r²SCAN+rVV10 gives antipolar orthorhombic (Pbca) HfO2 with Eu on 12.5% of the cation sites and compensating vacancies on 3.12% of the O sites (stress-free, one quasi-random Hf28Eu4O62 cell) an ECN(Eu) of 6.8, a mean bond length around Eu of 2.326 angstrom, an ECN(Hf) of 6.6, a mean bond length around Hf of 2.127 angstrom, an ECN(O) of 3.3 and a mean bond length around O of 2.139 angstrom.